Q: What does r2SCAN+rVV10 give for orthorhombic Sc2SnTe [#63] (elements: Sc and Sn)?
A: The ΔE for the lowest-energy Sc↔Sn site swap is 3.98 eV.